DFT results

Compound; Case; Theory; Remark; Result
the reaction H2* → 2 H* on Mo(110); -; r2SCAN+rVV10//rev-vdW-DF2; "the same calculation in rev-vdW-DF2 missed its lab check; it probably has a faster way to split"; "activation energy (Ea) relative to the adsorbed reactant state 0.05 eV; TS energy vs. gas-phase reactant -0.45 eV"
reaction Ru(Me-amd)* → Ru(CH3NC(CH3)NCH2)* + H* on Ru(10-11); Me-amd: N,N'-dimethylacetamidinate; RPBE//rev-vdW-DF2; -; activation energy (Ea) relative to the adsorbed reactant state 0.29 eV
the reaction CHNH* → CNH* + H* on Rh(111); -; optB88-vdW//rev-vdW-DF2; the same calculation in rev-vdW-DF2 missed its lab check; activation energy (Ea) relative to the adsorbed reactant state 0.83 eV
the reaction N2* → 2 N* on Ir(111) precovered with 3.9 NH per nm²; 1.03 nm² cell; RPBE//rev-vdW-DF2; "the layer rearranges into a lower form than its reference; the barrier may be far too high, as the path may not begin at the reactant's lowest pose; counts from the reactant's rearranged layer; the top may be too high, as its layer is in a higher form than the reactant's; the search may have missed a lower arrangement of the layer"; "activation energy (Ea) relative to the adsorbed reactant state 3.22 eV; reverse activation barrier from the separately adsorbed products 2.41 eV"